First-principles data

At the DFT (r2SCAN) level, orthorhombic Hf3Ni in Cmcm, orthorhombic shows a mean Bader charge (Hf) of 0.63 e and a mean Bader charge (Ni) of -1.90 e.